Computed values

trigonal Y3IrPd2Al3 in P31m, no. 157 by r2SCAN meta-GGA -> unit-cell parameter a 7.035 Å, lattice parameter c 4.132 Å
Sc2Ti2CBi2, film, in (001) orientation,, about 15 Å thick (on the ordered crystal's own axes), with La for the outermost Sc by DFT (PBEsol) -> ⟨dNN⟩ 2.454 Å, thickness excluding van der Waals radii 12.76 Å, separation between a replacement atom and the closest atom in the rest of the thin film 2.597 Å
KLaTi2O6 in P4/mmm, N substituting for O (site 3 of 3), 1 in 24 by vdW-DF (remark: doubtful: it includes the strain energy of another functional's geometry) -> substitutional energy 5.1 eV
Ta5NbCd4 in Cmmm by PBEsol+DMFT -> largest long-lived d-shell local moment in the paramagnetic state 0.000 Bohr magnetons, maximum equal-time d-shell moment 1.670 Bohr magnetons, m*/m_band 1.005
tetragonal YSc2Al in P4/mmm, no. 123, neutral scandium antisite on the aluminum site, 32-atom cell, from the pure elements by DFT (PBEsol) -> ΔEf 1.6 eV
Ag6Mo2O7F3Cl in P3m1, neutral O vacancy (site 1 of 3), 38-atom cell, from the pure elements by DFT-LDA (remark: doubtful: it includes the strain energy of another functional's geometry) -> ΔEf 3.3 eV
orthorhombic CrAlSe3 in Cmc2_1, no. 36 by HSE12s -> highest spin magnetic moment among all atomic sites 3.242 Bohr magnetons
orthorhombic MgZnGa2Al2O8 in Imm2, no. 44, neutral oxygen vacancy (next to 2 Al, 1 Ga and 1 Mg), 28-atom cell by GW (G0W0@PBE) -> computed max. energy gap near EF 4.039 eV, computed gap between the highest occupied and lowest unoccupied levels 4.039 eV
Ta3Ru4Al in P4/mmm, (110) surface, 8.6 Å film by HSE06 hybrid DFT (remark: doubtful: it includes the strain energy of another functional's geometry) -> γ_surf 2.5 J/m²
kotulskite (PdTe), germanium incorporated on the palladium sublattice, 1 in 16 by r²SCAN+D3(BJ)-ATM -> mean density of states in a window of roughly ±0.4 eV centred on EF 0.505 states/eV per atom
monoclinic Mg2Ge2PAs3 in C2, no. 5 by r²SCAN0 -> computed max. energy gap near EF 2.697 eV, computed gap between the highest occupied and lowest unoccupied levels 2.697 eV
orthorhombic BaMg5Pt2 (0 1 0) surface in Immm, no. 71, 12.2 Å film by HISS (remark: doubtful: it includes the strain energy of another functional's geometry) -> γ_surf 0.7 J/m²
rhombohedral HgZn4SeTe4 (11-20) surface in R3m, no. 160, 4.3 Å film by HSE06 hybrid DFT -> EA 3.0 eV
rhombohedral Bi2SbTe (11-20) surface in R-3m, no. 166, 9.2 Å film by DFT (PBEsol) -> ⟨dNN⟩ 2.976 Å, film thickness t from the outermost nuclear positions 7.062 Å, separation of the closest pair of atoms 2.904 Å
orthorhombic FeB in Cmcm, no. 63, arsenic incorporated on the iron sublattice, 1 in 12 by r2SCAN meta-GGA -> unit-cell parameter a 2.940 Å, unit-cell parameter b 7.628 Å, lattice parameter c 2.951 Å, avg. dopant–NN distance (7 neighbors) 2.308 Å, change in average atomic volume 2.653 %
monoclinic Ti2MnSe3S3 in Cm, no. 8 by r²SCAN+rVV10 -> volume 20 Å^3/atom
BaFeCoP2 in I-4m2, neutral Fe vacancy, 25-atom cell by HSE12 -> mean density of states in a window of roughly ±0.4 eV centred on EF 0.260 states/eV per atom
trigonal Sr2NiCu3Si2 (11-20) surface in P3m1, no. 156, 8.1 Å film by HSE03 -> vacuum work function 3.3 eV
orthorhombic RuCo2Rh6 in Immm, no. 71 by MACE-MPA-0 (machine-learned potential) -> volume 14 Å^3/atom
tetragonal Hf3Rh4Ni in P4/mmm, no. 123 by r2SCAN meta-GGA -> mean density of states in a window of roughly ±0.4 eV centred on EF 0.606 states/eV per atom
rhombohedral Sc3In3AlN7 in R3m, no. 160 by optB88-vdW -> computed max. energy gap near EF 1.144 eV, computed gap between the highest occupied and lowest unoccupied levels 1.144 eV
monoclinic SnPSe3 in P2_1/c, no. 14, bismuth incorporated on the selenium sublattice (site 2 of 3), 1 in 24 by PET-OMAD-S (machine-learned potential) -> substitutional energy 1.0 eV
tetragonal ordered Ta0.5Nb0.5Ru3 in I4/mmm, no. 139, neutral niobium vacancy, 32-atom cell by HSE06 hybrid DFT -> mean density of states in a window of roughly ±0.4 eV centred on EF 0.872 states/eV per atom
GeTe2 in I-42d, B substituting for Ge, 1 in 16 by WC (remark: doubtful: it includes the strain energy of another functional's geometry) -> substitutional energy 0.6 eV
monoclinic ordered GaSe0.25S0.75 in C2/m, no. 12, 2D sheet, 2 layers by vdW-DF3-opt1 -> ionization potential (IP) 5.9 eV
trigonal Ga2Al4N3P3 in P3m1, no. 156, neutral nitrogen vacancy (site 1 of 3), 48-atom cell by r2SCAN meta-GGA -> average displacement of first-nearest-neighbor atoms away from the defect site -0.018 Å, maximum host-atom displacement 0.411 Å
orthorhombic CdSn7O8 in Pmm2, no. 25 by HSE06 hybrid DFT -> mean density of states in a window of roughly ±0.4 eV centred on EF 0.080 states/eV per atom
Fr2MnCl4 in I4/mmm, neutral Cl vacancy (next to 1 Mn), 28-atom cell, from the pure elements by HSE06 hybrid DFT -> ΔEf 4.4 eV
tetragonal TiCrAl6 in P4/mmm, no. 123, neutral chromium antisite on the aluminum site (next to 8 Al, 2 Cr and 2 Ti), 32-atom cell, from the pure elements by DFT (PBEsol) -> ΔEf 1.4 eV
tetragonal Mn2GaGe in I4mm, no. 107 by MACE-MPA-0 (machine-learned potential) -> volume 14 Å^3/atom
monoclinic Li4Sr3Ge2N6 in C2/m, no. 12, neutral nitrogen vacancy (4-fold site), 45-atom cell by r²SCAN+D3(BJ)-ATM (remark: doubtful: the result may have an error that comes from the set-up or the analysis) -> highest spin magnetic moment among all atomic sites 0.062 Bohr magnetons
rhombohedral WPt5 (10-10) surface in R32, no. 155, 4.2 Å film by DFT-LDA -> mean density of states in a window of roughly ±0.2 eV centred on EF 0.896 states/eV per atom